DFT results

compound, symmetry, theory, magnetic moment [μB/atom]
AgHg2TcF6, "P2/m, #10", DFT-r2SCAN, 0.28